First-principles data

With r²SCAN+rVV10, against HSE06's band edges, we obtain for interstitial H in Hg2TlI in Cmcm a trap depth of the deepest defect level, relative to the nearest band edge of 0.11 eV, a defect donor level below the conduction band edge of 0.11 eV and a H⁺ interstitial formation energy at the valence band edge of 1.72 eV.
With r2SCAN, we obtain for Fe2Co3 in No. 139 a theoretical electronic band gap of 0.00 eV.